First-principles data

r2SCAN+rVV10 and r2SCAN predicts that Cd3HgS4 (space group P-43m) (remark: signs depend on the cell's orientation) has a piezoelectric charge coefficient d14 of 18.4 pC/N.
r²SCAN predicts that Na5Tb4Si4O16F (space group I-4) has a F_vib including zero-point energy at 50 K of 72 meV per atom, a F_vib including zero-point energy at 100 K of 70 meV per atom, a F_vib including zero-point energy at 200 K of 60 meV per atom, a F_vib including zero-point energy at 298 K of 43 meV per atom, a F_vib including zero-point energy at 600 K of -45 meV per atom and a F_vib including zero-point energy at 1000 K of -216 meV per atom.